rock-salt CaS [Fm-3m], O incorporated on the S sublattice, at the allowed chemical potentials that minimize its formation energy; r2SCAN with HSE06 band edges; defect formation energy E^f for a mid-gap Fermi level 1.14 eV
chalcopyrite ZnSnN₂, H interstitial, at the allowed chemical potentials that minimize its formation energy; r2SCAN with HSE06 band edges; defect formation energy E^f for a mid-gap Fermi level 0.13 eV
triclinic Sr₂Sc₂(B₂O₅)(BO₃)₂ [P-1], B monovacancy, 2i site at (0.15, 0.84, 0.9), under the growth conditions most favorable for the defect; r2SCAN with HSE06 band edges; defect formation energy E^f for a mid-gap Fermi level 1.71 eV
orthorhombic Sr₃CaO₄ [Cmmm], Sr monovacancy, 2a site (0, 0, 0), most favorable growth conditions for the defect; r2SCAN with HSE06 band edges (remark: further charges may be stable); defect formation energy E^f for a mid-gap Fermi level -0.07 eV
SrCuScS3 [Cmcm], Fe on Sc's site, in the growth that favours it most; r2SCAN with HSE06 band edges (remark: further charges may be stable); defect formation energy E^f for a mid-gap Fermi level 0.89 eV
tetragonal CdP₂ [I4₁22], P monovacancy, at the allowed chemical potentials that minimize its formation energy; r2SCAN with HSE06 band edges (remark: further charges may be stable); defect formation energy E^f for a mid-gap Fermi level 1.42 eV
trigonal MgCdTe₂ [P3m1], F incorporated on the Te sublattice, Wyckoff position 1b at (1/3, 2/3, 0.12), growth conditions that minimize the defect formation energy; r2SCAN+rVV10 with HSE06 band edges; defect formation energy E^f for a mid-gap Fermi level 1.80 eV
orthorhombic Sr₂GaAlSe₅ [Cmc2₁], Al monovacancy, at the allowed chemical potentials that minimize its formation energy; r2SCAN+rVV10 with HSE06 band edges (remark: further charges may be stable); defect formation energy E^f for a mid-gap Fermi level 1.13 eV
W2MoSe2S4 [P-6m2], Re on Mo's site, in the growth that favours it most; r2SCAN+rVV10 with HSE06 band edges; defect formation energy E^f for a mid-gap Fermi level 0.32 eV
chalcopyrite-ordered InGaAs₂, As-on-Ga antisite, at the allowed chemical potentials that minimize its formation energy; r2SCAN+rVV10 with HSE06 band edges (remark: further charges may be stable); defect formation energy E^f for a mid-gap Fermi level 1.23 eV
trigonal Li₂Pt(IO₃)₆ [P3], F incorporated on the O sublattice, 3d position, fractional coordinates 0.22, 0.12, 0.22, host decomposition products as atomic reservoirs; r2SCAN with HSE06 band edges (remark: further charges may be stable); defect formation energy E^f for a mid-gap Fermi level 0.81 eV
Sr2MgWO6 [I4/m], Al on Mg's site, in the growth that favours it most; r2SCAN with HSE06 band edges (remark: further charges may be stable); defect formation energy E^f for a mid-gap Fermi level -1.28 eV
CsGaSe3 [P21/c], N on Se's site, site 4e at 0.05 0.68 0.86, in the growth that favours it most; r2SCAN+rVV10 with HSE06 band edges; defect formation energy E^f for a mid-gap Fermi level 3.45 eV
rhombohedral AgBiSe2 [R-3m], interstitial Ag, in the growth that favours it most; r2SCAN with HSE06 band edges; defect formation energy E^f for a mid-gap Fermi level 0.81 eV
tri-alpha-PbO2-type ZnTa₂O₆, Zn monovacancy, at the allowed chemical potentials that minimize its formation energy; r2SCAN with HSE06 band edges; defect formation energy E^f for a mid-gap Fermi level 1.36 eV
orthorhombic Cu₃NbSe₂S₂ [Cmm2], N incorporated on the Se sublattice, at the allowed chemical potentials that minimize its formation energy; r2SCAN with HSE06 band edges (remark: further charges may be stable); defect formation energy E^f for a mid-gap Fermi level 2.58 eV
stibioclaudetite (SbAsO₃), Cl incorporated on the O sublattice, 4e site, x = 0.02, y = 0.59, z = 0.67, in the growth limit that most favours the defect; r2SCAN+rVV10 with HSE06 band edges (remark: further charges may be stable); defect formation energy E^f for a mid-gap Fermi level 1.37 eV
monoclinic Ca₃Al₂As₄ [C2/c], As-on-Al antisite, at the allowed chemical potentials that minimize its formation energy; r2SCAN with HSE06 band edges (remark: further charges may be stable); defect formation energy E^f for a mid-gap Fermi level 1.19 eV
orthorhombic Al₄SnO₇ [Pmn2₁], Cl incorporated on the O sublattice, Wyckoff position 4b at (0.15, 0.2, 0.66), most favourable chemical potential limit for the defect; r2SCAN with HSE06 band edges (remark: further charges may be stable); defect formation energy E^f for a mid-gap Fermi level 1.19 eV
monoclinic Ta₂O₃(TeO₃)₂ [P2₁/c], Ta-on-Te antisite, 4e site, x = 0.46, y = 0.06, z = 0.83, in the growth limit that most favours the defect; r2SCAN with HSE06 band edges; defect formation energy E^f for a mid-gap Fermi level 1.94 eV
hexagonal Al₃BC₃ [P6₃cm], Mg incorporated on the Al sublattice, 6c site (0.35, 0, 0.89), most favorable growth conditions for this defect; r2SCAN with HSE06 band edges (remark: further charges may be stable); defect formation energy E^f for a mid-gap Fermi level 1.03 eV
monoclinic ScGa₇N₈ [Cm], Ga-on-Sc antisite, at the allowed chemical potentials that minimize its formation energy; r2SCAN with HSE06 band edges (remark: Its formation energy is below zero at every Fermi level, so either the crystal takes up this defect in bulk, or a competing phase that would limit it isn't listed); defect formation energy E^f for a mid-gap Fermi level -1.23 eV
ZnInGaO4 [R3m], Li on In's site, in the growth that favours it most; r2SCAN with HSE06 band edges; defect formation energy E^f for a mid-gap Fermi level 3.31 eV
tetragonal BaS₃ [P-42₁m], As incorporated on the S sublattice, 2c site (0, 0.5, 0.21), most favorable growth conditions for this defect; r2SCAN+rVV10 with HSE06 band edges; defect formation energy E^f for a mid-gap Fermi level 1.12 eV